Computed values

According to r²SCAN, P on Ge's site next to P on Ge's site in diamond-cubic Ge (space group Fd-3m) (at the measured lattice, charge 0) has a mean Bader charge on 6 Ge atoms at 3.1 Å from the defect centre of 0.18 e, a mean Bader charge on 4 Ge atoms at 4.1 Å from the defect centre of 0.00 e and a mean Bader charge on 6 Ge atoms at 5.1 Å from the defect centre of 0.01 e.